DFT results

| formula | case | functional | result |
|---|---|---|---|
| [Ru(C4H3O6)(OH)(H2O)2] in aqueous solution | octahedral, triplet, ligand bound by 1 alcohol O and 2 carboxyl O, protonated at alcohol O; ligand, in any protonation state: L-tartrate | ωB97M-V/SMD//B3LYP-D4 with no outer waters | intrinsic atomic orbital charge on Ru 1.63 e; intrinsic atomic orbital charge on the L-tartrate ligand -1.66 e; mean intrinsic atomic orbital charge per water ligand 0.21 e; intrinsic atomic orbital charge on the hydroxide ligand -0.38 e; intrinsic atomic orbital charge on the most positive H 0.451 e; spin population on Ru 1.57 |
| [Ru(C2O4)3]³⁻ trianion in the aqueous phase | octahedral, doublet, ligand bound by 6 carboxyl O; ligand, in any protonation state: oxalate | ωB97M-V/SMD//B3LYP-D4 with no outer waters | intrinsic atomic orbital charge on Ru 1.32 e; mean intrinsic atomic orbital charge per oxalate ligand -1.44 e; spin population on Ru 0.94 |